DFT results

| Compound | Space group | System | Theory | Remark | Result |
|---|---|---|---|---|---|
| Ca3 Mn1 N3 | No. 63 | neutral vacancy on the Mn sublattice, supercell size: 56 atoms | r2SCAN | doubtful: the moment doesn't fit the electron count, so bands are partly filled on this k-mesh | net spin moment of the cell 2.612 μB; largest spin moment on one atom 1.482 μB |
| Cu2 Ga1 Ni1 Sc4(11-20) | No. 166 | thickness t = 9.1 Å | r2SCAN | - | mean distance to the nearest neighbour 2.630 Å; distance between the film's outermost nuclei 7.258 Å; shortest distance between two atoms 2.521 Å |
| HfPt8 | C2/m | - | PBEsol | - | calculated band gap 0.00 eV |
| Sr3Ga2P4 | C2/c | Hg substituting for Ga, 1 in 8 | optB88-vdW | doubtful: it includes the strain energy of another functional's geometry | substitution energy 1.71 eV |
| Sb1 Sc2 Te1 | No. 123 | S atom occupying a Te lattice site, on 1 of 8 sublattice sites | HSE06 | doubtful: it includes the strain energy of another functional's geometry | substitution energy -1.35 eV |
| Al7 Au1 Sr2 | No. 99 | - | HSE06 | - | density of states within about 0.4 eV of the Fermi level 0.252 states/eV per atom |
| FeCo2Al3 | P4/mmm | (110) surface, 4.0 Å film | PET-OMat-S (machine-learned potential) | - | surface energy 1.98 J/m² |
| Hf4Ni3Au | Pm | - | HSE12s | - | calculated band gap 0.00 eV |